Formula	Space group	Functional	Remark	Result
K3LiGeO4	C2	r2SCAN	-	ρ 2.90 g/cc; energy relative to the most stable decomposition products 1 meV atom⁻¹; cohesive energy (E_coh) 4.06 eV per atom
Mg₅O₁₂Te₃	P1	r2SCAN+rVV10	-	shear modulus of elasticity 34 GPa; Young's modulus (Y) 82 GPa
Cl₆Cs₂PTl	Fm-3m	r2SCAN	-	volume 31.8 Å3/atom
F₅KOU	I4mm	r2SCAN+rVV10	-	volume 25.4 Å3/atom
MgVHO2	P4/mmm	r2SCAN linear response, Monte Carlo	-	T_N (linear response) 603 K
BiGdPd₆Pt₂	Amm2	r2SCAN	the magnetic order is undecided	maximum local magnetic moment 7.00 μB; μ0M 0.49 T; absolute spin polarisation at the Fermi level 1 %; energetic preference for ferromagnetism over the lowest-lying alternative ordering 2288 meV per magnetic atom
O₆ThV₂	I4/mmm	r2SCAN+rVV10	-	maximum local magnetic moment 0.68 μB; μ0M 0.00 T; energetic preference for ferromagnetism over the lowest-lying alternative ordering -19 meV per magnetic atom
BaFe₂O₄·H₂O	P1	PBE	-	formation energy per atom -1.58 eV per atom